Calculated properties

r²SCAN+rVV10 predicts that H2 adsorbed on TiN(111), with a full layer of O in the places of the next N, and H on one O in three, carrying the product of O-H* + Ru(EtCp)2 → O-Ru(EtCp)* + EtCpH (0.93 nm² cell) (remark: not checked against measurements; the precursor's own reaction is doubtful; the reference surface relaxed to a lower form) has a molecular adsorption energy (negative if bound) of -0.10 eV.
r²SCAN+rVV10 gives H2 adsorbed on a full inhibitor layer of butanoic acid (bound by nPrCOOH + OH* → C4H7O2* + H2O; 0.7 per nm²) on methylated amorphous SiO2 with 2.8 × 10¹⁴ Si-CH3/cm² and 1.4 × 10¹⁴ OH/cm² (SiOCH model) (1.45 nm² cell) (remark: one patch of a glass that a learned potential made; the slab may have a lower form) a shortest distance from the molecule's H to the surface's O of 2.59 Å and a net Bader charge of the adsorbed molecule of 0.00 e.
transition-state theory on optB88-vdW//r²SCAN+rVV10 predicts that the reaction C6H18NSi2* → CH2* + C5H16NSi2* at a full inhibitor layer of hexamethyldisilazane (bound by SiMe3(NHSiMe3) → Si2C6H18N* + ½ H2; 1.9 per nm²) on bare ruthenium(0001) (1.57 nm² cell) (remark: r2SCAN+rVV10 missed its lab check on layers' densities and losses; with estimated vibrations) has a Arrhenius activation energy of the forward reaction (250 °C) of 0.19 eV, a log10 of the rate constant of the forward reaction in s⁻¹ (250 °C) of 11.1 and a log10 of the forward rate per site in s⁻¹, ignoring the reverse reaction (250 °C) of 11.1.
HSE06-D3(BJ)//r²SCAN+rVV10 predicts that the reaction O-[C5H10F3Si]* + MoO2Cl2 → O-MoO2Cl* + [C5H10F3Si]Cl at a full inhibitor layer of (dimethylamino)dimethyl(3,3,3-trifluoropropyl)silane (bound by SiMe2(C2H4CF3)(NMe2) + H* → SiC5H10F3* + C2H7N; 1.8 per nm²), less one molecule per cell, on non-crystalline Al2O3 with 7.2 surface OH groups per square nanometer (1.11 nm² cell) (remark: not checked against measurements; one patch of a glass that a learned potential made; the slab has a lower form) has a transition-state energy (relative to the separated reactants) of 0.02 eV, an activation barrier (from the adsorbed state) of 1.63 eV, a reaction energy (from the separated reactants to the adsorbed products) of -1.19 eV and a reaction energy (from the separated reactants to the separated products) of -0.51 eV.